LDA gives Ti5CN4 (I4/m) (at the lattice parameters of Hf5CN4) a density of states within about 0.2 eV of the Fermi level of 0.465 states/eV per atom.